Simulation summary

Sc at the symmetric (10-12)[1-210] tilt GB in Ru (hcp), substitutional solute on the Ru site, 2.92 atoms nm⁻² / r2SCAN + Landauer transport (remark: this method missed its lab check on pure metals' clean boundaries; may not be converged) / ΔRA relative to the clean boundary: 0.043 fΩ m² / specific resistance (resistance × area): 0.587 fΩ m² / electron reflection coefficient R (mean): 50.5 % / Landauer conductance per unit area: 0.8605 ×10¹⁵ S/m²
θ-CuAl₂ asymmetric 31° (-5 -3 4)/(-3 2 1) GB with interstitial C, 95 sites prescreened with a machine-learned potential, this one at rank 13 from the most stable, 0.91 solute atoms per square nanometre / LAK + Landauer transport (remark: the same calculation in r2SCAN missed its lab check on pure metals' clean boundaries) / ΔRA relative to the clean boundary: 0.067 fΩ m² / specific resistance (resistance × area): 1.10 fΩ m² / R̄ (incident from (-5 -3 4) grain): 51.3 % / R̄ (incident from (-3 2 1) grain): 49.8 % / Landauer conductance per unit area: 0.4592 ×10¹⁵ S/m²
Zn_Ru substitution at the Σ3 (112)[1-10] STGB in CsCl-type RuAl, segregant areal density 2.29 nm^-2 / LAK + Landauer transport (remark: the same calculation in r2SCAN missed its lab check on pure metals' clean boundaries; may not be converged) / ΔRA relative to the clean boundary: 0.403 fΩ m² / specific resistance (resistance × area): 1.10 fΩ m² / electron reflection coefficient R (mean): 60.0 % / Landauer conductance per unit area: 0.5457 ×10¹⁵ S/m²
Al at the Σ3 (111)[1-10] symmetric tilt grain boundary (coherent twin) in fcc Cu, substituting for Cu, 3.01 solute atoms per nm² / r2SCAN + Landauer transport (remark: this method missed its lab check on pure metals' clean boundaries; the solute hardly binds there; the solute's site lies off the boundary plane; may not be converged) / ΔRA relative to the clean boundary: 0.0376 fΩ m² / specific resistance (resistance × area): 0.0627 fΩ m² / electron reflection coefficient R (mean): 6.54 % / Landauer conductance per unit area: 1.043 ×10¹⁵ S/m²
O_i in bcc W at the asymmetric Σ75 GB (3 -4 0)/(2 -11 10), 52.2°, 117 sites prescreened with a machine-learned potential, this one at rank 38 from the most stable, 0.66 solute atoms per square nanometre / LAK + Landauer transport (remark: the same calculation in r2SCAN missed its lab check on pure metals' clean boundaries) / ΔRA relative to the clean boundary: 0.040 fΩ m² / specific resistance (resistance × area): 2.04 fΩ m² / R̄ (incident from (3 -4 0) grain): 59.3 % / R̄ (incident from (2 -11 10) grain): 59.0 % / Landauer conductance per unit area: 0.2895 ×10¹⁵ S/m²
F impurity in a Σ13 [-111](431) symmetric tilt boundary of BCC Mo, interstitial, 3.95 solute atoms/nm² / PBEsol + Landauer transport (remark: the same calculation in r2SCAN missed its lab check on pure metals' clean boundaries; may not be converged) / ΔRA relative to the clean boundary: 0.277 fΩ m² / specific resistance (resistance × area): 1.05 fΩ m² / electron reflection coefficient R (mean): 56.2 % / Landauer conductance per unit area: 0.5362 ×10¹⁵ S/m²
Mo on the Co site at the Σ11 (113)[1-10] symmetric tilt grain boundary of fluorite-structured CoSi₂, segregant areal density 2.13 nm^-2 / LAK + Landauer transport (remark: the same calculation in r2SCAN missed its lab check on pure metals' clean boundaries; may not be converged) / ΔRA relative to the clean boundary: -0.010 fΩ m² / specific resistance (resistance × area): 2.05 fΩ m² / electron reflection coefficient R (mean): 62.0 % / Landauer conductance per unit area: 0.3023 ×10¹⁵ S/m²
Si at the Σ7 (321) symmetric tilt boundary with a [-111] tilt axis in fcc iridium, substitutional solute on the Ir site, 3.62 atoms nm⁻² / r2SCAN + Landauer transport (remark: this method missed its lab check on pure metals' clean boundaries; the solute changed the boundary's structure; the functionals differ widely on the added resistance; may not be converged) / ΔRA relative to the clean boundary: -0.070 fΩ m² / specific resistance (resistance × area): 0.685 fΩ m² / electron reflection coefficient R (mean): 57.9 % / Landauer conductance per unit area: 0.8443 ×10¹⁵ S/m²
Ag_Al substitution at the Σ3 (112)[1-10] STGB in CsCl-type NiAl, segregant areal density 4.98 nm^-2 / LAK + Landauer transport (remark: the same calculation in r2SCAN missed its lab check on pure metals' clean boundaries; the solute changed the boundary's structure; may not be converged) / ΔRA relative to the clean boundary: 0.114 fΩ m² / specific resistance (resistance × area): 0.420 fΩ m² / electron reflection coefficient R (mean): 30.5 % / Landauer conductance per unit area: 0.7262 ×10¹⁵ S/m²
(113) twin boundary containing interstitial F atoms in TiSi₂ (Strukturbericht C54), 1.4 solutes/nm², a < b < c setting / LAK + Landauer transport (remark: the same calculation in r2SCAN missed its lab check on pure metals' clean boundaries; may not be converged) / ΔRA relative to the clean boundary: 0.14 fΩ m² / specific resistance (resistance × area): 1.80 fΩ m² / electron reflection coefficient R (mean): 52.1 % / Landauer conductance per unit area: 0.2897 ×10¹⁵ S/m²
C11b MoSi₂ (112)[1-10] symmetric tilt GB with Zn on Si sites, segregant areal density 2.44 nm^-2 / LAK + Landauer transport (remark: the same calculation in r2SCAN missed its lab check on pure metals' clean boundaries; may not be converged; sensitive to the cell, as the crystal has few channels) / ΔRA relative to the clean boundary: 38.8 fΩ m² / specific resistance (resistance × area): 55.2 fΩ m² / electron reflection coefficient R (mean): 86.5 % / Landauer conductance per unit area: 0.01568 ×10¹⁵ S/m²
interstitial O at the Σ27 35.4° asymmetric GB (1 -4 1)/(-11 -4 5) in fcc Rh, 146 sites prescreened with a machine-learned potential, this one at rank 2 from the most stable, 1.09 solute atoms per square nanometre / r2SCAN + Landauer transport (remark: this method missed its lab check on pure metals' clean boundaries) / ΔRA relative to the clean boundary: 0.025 fΩ m² / specific resistance (resistance × area): 0.470 fΩ m² / R̄ (incident from (1 -4 1) grain): 52.7 % / R̄ (incident from (-11 -4 5) grain): 52.3 % / Landauer conductance per unit area: 1.118 ×10¹⁵ S/m²
Ni substituting for Si at the asymmetric 104° grain boundary (2 -3 5)/(-1 0 -1) in MnP-type NiSi, lowest-energy configuration found, 6.33 antisites/nm² / LAK + Landauer transport (remark: the same calculation in r2SCAN missed its lab check on pure metals' clean boundaries; includes any change in the boundary's own structure; may depend on the cell's size; may not be converged) / ΔRA relative to the clean boundary: 0.81 fΩ m²
substitutional Si on Sc sites at the Σ5 (210)[001] STGB in L1₂ Al₃Sc, segregant areal density 2.68 nm^-2 / PBEsol + Landauer transport (remark: the same calculation in r2SCAN missed its lab check on pure metals' clean boundaries; may not be converged) / ΔRA relative to the clean boundary: 0.43 fΩ m² / specific resistance (resistance × area): 1.91 fΩ m² / electron reflection coefficient R (mean): 52.4 % / Landauer conductance per unit area: 0.2752 ×10¹⁵ S/m²